DFT results

KAgZnS₂ (P2/c, No. 13) | PBEsol (remark: doubtful: it relaxed to a cell whose proportions differ from the given one's by over 8%) | ΔHf -0.73 eV atom⁻¹
Au₃AsSe₄ (P4̄3m, No. 215) | LDA | frequency of the lowest Γ-point optical mode (negative values denote imaginary frequencies) 13.82 1/cm